Simulation summary

At the HSE level, Cd3Zn2Se4Te (Cm) (at 2 GPa) shows a computed band gap of 1.62 eV.

At the HSE level, InGa<sub>3</sub>Al<sub>4</sub>P<sub>8</sub> (R3m) shows an electron effective mass of 0.35 m_e.

According to r²SCAN, TaW (Cmm2) has an electron-phonon coupling constant λ of 0.419 and an electrons' mean free path at 300 K of 9.242 nm.

At the r²SCAN level, CrCu<sub>2</sub>ScN (P4/mmm) (remark: doubtful) shows a shear modulus (Hill average) of 39.85 GPa, a Young's modulus (Hill average) of 107.9 GPa, a highest zone-centre vibration of the computed cell of 609.9 cm⁻¹, a Poisson's ratio (Hill average) of 0.354, a longitudinal speed of sound in a polycrystal of 5.406 km/s and a transverse speed of sound in a polycrystal of 2.571 km/s.

At the GGA-PBEsol level, Sr<sub>2</sub>PbSnO<sub>6</sub> (P2<sub>1</sub>/c) (at 4 GPa) shows a computed band gap of 1.43 eV.

According to rMS-RPBEl, ZrTiNSe (R3m) has a density of states within about 0.2 eV of the Fermi level of 0.564 states/eV per atom and a mean Fermi velocity of 4.066 10⁵ m/s.

According to GGA-PBEsol, Cs<sub>4</sub>TlF<sub>5</sub> (I4) has a hole mass (harmonic mean over directions) of 2.204 m_e, a shear modulus (Hill average) of 10.41 GPa, a Young's modulus (Hill average) of 27.32 GPa, an elastic constant C11 of 43.62 GPa and an elastic constant C12 of 16.13 GPa.

According to r²SCAN, Zn<sub>2</sub>SnS<sub>4</sub> (I-4) has a density of 4.002 g/cm³, a mean distance to the nearest neighbour of 2.350 Å, a lattice constant a of 5.374 Å, a lattice constant c of 10.85 Å and a mean distance from the S site to its 3 nearest neighbours of 2.367 Å.